First-principles data

* α-cristobalite SiO2(101) surface with a coverage of 4.9 F/nm², etch step (*O)3SiF + CF2(g) → (*O)2SiF-CF2-*O (CF2 inserting into the Si-O back bond), 1.63 nm² cell: RPBE//r2SCAN+rVV10 (remark: not checked against measurements) adsorption energy E_ads before reaction (negative = exothermic) 0.07 eV, relative energy of the product (separated reactants = 0) 0.07 eV
* P63mc 4H-SiC with 2.78% N occupancy of the C sublattice (1.3×10²¹ cm⁻³), periodic array of neutral dopants, site beside 4 Si (hexagonal), at the undoped r2SCAN lattice, site symmetry 3m, no spin-orbit coupling: DFT (r2SCAN) (remark: not checked against measurements; another form is close in energy, and other methods may prefer it) εF − εc for the undoped host with a jellium background at matched electron concentration 0.379 eV
* MoOI2 adsorbed on Mo(110) precovered with 10.7 O per nm², 1.12 nm² cell: r2SCAN+rVV10//rev-vdW-DF2 (remark: the same calculation in rev-vdW-DF2 missed its lab check on clean surfaces; the layer rearranges into a higher form than its reference, and a lower one may exist; an adsorbed state may be short-lived; the layer has a lower arrangement that the search missed) adsorption energy ΔE_ads (exothermic negative) -4.08 eV, change in E_ads with respect to the pristine surface (positive = less strongly bound) 2.45 eV
* hexane adsorbed on bare Cu(111), coverage 0.67 per nm², intact: r2SCAN+rVV10 (remark: this method missed its lab check) adsorbate binding energy Eb (more negative = stronger binding) -0.77 eV
* SiF2N(CH3)2* → SiFN(CH3)2* + F* on Co/Si-terminated CoSi(100): rev-vdW-DF2 (remark: this method missed its lab check) activation energy (Ea) relative to the adsorbed reactant state 1.10 eV
* β-Si3N4(10-10) with 4.5 NH2 and 4.5 NH per nm², etch step (*N)3Si(NH2) + HF(g) → (*N)3SiF + NH3(g) (HF replacing NH2), 1.32 nm² cell: r2SCAN+rVV10 (remark: the saddle covers only a later part of the step) Si-F distance at the transition state (a bond that the reaction forms) 2.22 Å, N-H distance at the transition state (a bond that the reaction forms) 1.01 Å, scissile F–H bond length in the transition structure 1.92 angstrom, scissile Si–N bond length in the transition structure 1.88 angstrom
* the reaction SiHBr* → SiBr* + H* on Si-terminated hexagonal MoSi2(10-11): r2SCAN+rVV10//rev-vdW-DF2 (remark: the same calculation in rev-vdW-DF2 missed its lab check) activation energy (Ea) relative to the adsorbed reactant state 0.05 eV
* free-standing monolayer BiOCl: r2SCAN+rVV10 + spin-orbit coupling calculated energy gap 2.85 eV